DFT results

1. Ga₀.₈₁₂₅Al₀.₁₈₇₅As–Ga₀.₁₈₇₅Al₀.₈₁₂₅As heterointerface, coherently strained to (001)-oriented GaAs: HSE06+SOC conduction-band edge of Ga0.1875Al0.8125As above that of Ga0.8125Al0.1875As 0.067 eV, valence-band edge of Ga0.8125Al0.1875As above that of Ga0.1875Al0.8125As 0.366 eV, calculated band gap of Ga0.8125Al0.1875As 1.534 eV, calculated band gap of Ga0.1875Al0.8125As 1.967 eV
2. β-AlGa0.5In0.5O3–β-Ga1.75Al0.25O3 heterointerface, coherently strained to (2̄01)-oriented β-Ga1.75Al0.25O3: a dielectric-dependent hybrid+SOC conduction-band edge of β-Ga1.75Al0.25O3 above that of β-AlGa0.5In0.5O3 -0.082 eV, calculated band gap of β-AlGa0.5In0.5O3 5.113 eV, calculated band gap of β-Ga1.75Al0.25O3 5.306 eV
3. C2/c Pd5B2(11-1) on P4mm BaTiO3(100): r2SCAN+rVV10 with HSE06 band edges (remark: this method failed a lab check: a barrier's change between two metals on one substrate) n-SBH 0.39 eV, p-SBH 2.90 eV
4. Sc₃Nb electrode on amorphous HfO₂: r2SCAN with HSE06 band edges (remark: a learned potential made the glass; doubtful) p-SBH 4.527 eV
5. 3C-SiC(110) covered by NbNi₃: r2SCAN with HSE06 band edges (remark: this method failed its lab check) n-SBH 0.51 eV, p-SBH 1.71 eV
6. LuRh₂(111) deposited on Ti₅Al₂C₃(0001): r2SCAN+rVV10 work of separation (WoS) 5.28 J/m^2, d_min (film–substrate) 2.62 Å, ΔΦ (LuRh₂ relative to Ti₅Al₂C₃) 0.41 eV
7. GaAs0.1875P0.8125/In0.5Ga0.5As on Al0.9375Ga0.0625As(001): HSE06+SOC conduction-band edge of In₀.₅Ga₀.₅As above that of GaAs₀.₁₈₇₅P₀.₈₁₂₅ -0.454 eV, valence-band edge of GaAs₀.₁₈₇₅P₀.₈₁₂₅ above that of In₀.₅Ga₀.₅As -0.370 eV, calculated band gap of GaAs₀.₁₈₇₅P₀.₈₁₂₅ 1.590 eV, calculated band gap of In₀.₅Ga₀.₅As 0.767 eV
8. TlInTe₂(100) deposited on La₂Si₂O₇(100): r2SCAN+rVV10 work of separation (WoS) 0.32 J/m^2, d_min (film–substrate) 2.51 Å, interface dipole (ID) 1.29 eV
9. P-62m TaN(10-10) on Pnma Ni2Si(100): r2SCAN+rVV10 work of separation (WoS) 3.74 J/m^2, d_min (film–substrate) 1.86 Å, ΔΦ (TaN relative to Ni₂Si) -0.73 eV
10. In(101)/IrO₂(101) (rutile type) stack: r2SCAN+rVV10 interfacial distance 1.39 Å
11. Ca(001)/ScB₂(101̄1) (aluminium diboride type) stack: r2SCAN+rVV10 interfacial cleavage energy 1.73 J/m^2, effective work of adhesion min(W_sep, 2γ_metal) 1.10 J/m^2, equilibrium contact angle 0 degrees, interfacial distance 2.20 Å
12. CaF₂(111) grown on YPO₄(100): r2SCAN+rVV10 with HSE06 band edges valence-band edge of CaF₂ above that of YPO₄ -1.18 eV, conduction-band edge of CaF₂ above that of YPO₄ 0.44 eV
13. Ga₀.₂₅Al₀.₇₅P–AlP heterointerface, coherently strained to (001)-oriented AlP: HSE06+SOC conduction-band edge of AlP above that of Ga0.25Al0.75P -0.135 eV, valence-band edge of Ga0.25Al0.75P above that of AlP 0.154 eV, calculated band gap of Ga0.25Al0.75P 2.231 eV, calculated band gap of AlP 2.250 eV
14. Co₂Si(001) deposited on BaO(100): r2SCAN+rVV10 d_min (film–substrate) 1.79 Å, interface dipole (ID) 2.42 eV
15. yttrium substitution for nickel at the NiSi(100)/Si(111) interface, 1.3·10¹⁴ at./cm²: DFT (r2SCAN) (remark: another sort of site lies lower; a lone dopant may differ; an idealized interface; this method failed its lab check) dopant-induced shift of the electron Schottky barrier -0.03 eV
16. TaIr on BP(110): r2SCAN with HSE06 band edges (remark: this method failed its lab check) n-SBH 1.21 eV, p-SBH 0.73 eV
17. CuZn(110)/CdF₂(111) (fluorite type) stack: r2SCAN+rVV10 with HSE06 band edges n-SBH 0.40 eV
18. amorphous Y₀.₈B₀.₂O₁.₀₉N₀.₂₇/GaN stack: r2SCAN with hybrid band edges (remark: a learned potential made the glass) valence-edge offset (barrier for holes) 0.197 eV
19. Fe(110) on rhombohedral GeTe(112̄0): r2SCAN+rVV10 with HSE06 band edges (remark: this method failed a lab check: a barrier's change between two metals on one substrate) n-SBH 0.75 eV
20. 1L-GaTe/Ti₂CCl₂: r2SCAN+rVV10 with HSE06 band edges (remark: this method failed a lab check: a barrier's change between two contacts, against spectra) n-SBH 0.911 eV, p-SBH 1.212 eV
21. BaNiF₆(112̄0) deposited on AlSb(100): r2SCAN+rVV10 work of separation (WoS) 3.11 J/m^2, d_min (film–substrate) 1.67 Å, interface dipole (ID) 2.02 eV
22. tetragonal ZrO₂(001) grown on Ba₂HfS₄(001): r2SCAN+rVV10 with HSE06 band edges valence-band edge of ZrO₂ above that of Ba₂HfS₄ -2.29 eV, conduction-band edge of ZrO₂ above that of Ba₂HfS₄ 1.78 eV
23. AlGaN₂(0001) covered by TiB₂: r2SCAN with HSE06 band edges (remark: this method failed its lab check) n-SBH 2.40 eV, p-SBH 1.79 eV
24. PtS(110) deposited on CaPdF₆(112̄0): r2SCAN+rVV10 work of separation (WoS) 0.77 J/m^2, d_min (film–substrate) 1.97 Å, interface dipole (ID) -1.51 eV
25. La₃TaO₇(001) deposited on AlSb(110): r2SCAN+rVV10 work of separation (WoS) 0.93 J/m^2, d_min (film–substrate) 1.78 Å, interface dipole (ID) -1.48 eV
26. ZrSe₃(001) deposited on ZrSe₂(0001): r2SCAN+rVV10 work of separation (WoS) 0.27 J/m^2, d_min (film–substrate) 3.52 Å, interface dipole (ID) -0.10 eV
27. MgTe₀.₄₃₇₅Se₀.₅₆₂₅–Mg₀.₃₇₅Hg₀.₆₂₅Se heterointerface, coherently strained to (001)-oriented GaSb: HSE06+SOC conduction-band edge of Mg0.375Hg0.625Se above that of MgTe0.4375Se0.5625 -1.750 eV, valence-band edge of MgTe0.4375Se0.5625 above that of Mg0.375Hg0.625Se -0.175 eV, calculated band gap of MgTe0.4375Se0.5625 2.847 eV, calculated band gap of Mg0.375Hg0.625Se 0.922 eV
28. BeTe(110) grown on ZnSiAs₂(110): r2SCAN+rVV10 with HSE06 band edges (remark: not checked against measurements) valence-band edge of BeTe above that of ZnSiAs₂ -0.15 eV, conduction-band edge of BeTe above that of ZnSiAs₂ 0.54 eV
29. amorphous Ga₀.₉Ca₀.₁O₁.₄₅/GaN stack: r2SCAN with hybrid band edges (remark: a learned potential made the glass) valence-edge offset (barrier for holes) 1.304 eV
30. Pd₄Se(100) deposited on cubic ZnS(110): r2SCAN+rVV10 (remark: this method failed a lab check: work of separation) work of separation (WoS) 1.77 J/m^2
31. Si(100) covered by Co₂Si, with Ge segregated at the interface: r2SCAN with HSE06 band edges (remark: this method failed its lab check) n-SBH 0.55 eV, p-SBH 0.56 eV
32. substitutional Ge on the Si site at the GaP/Si(001) interface, 0.84·10¹⁴ at./cm²: DFT (r2SCAN) segregation energy from bulk Si -0.03 eV, band line-up shift (GaP minus Si) -0.01 eV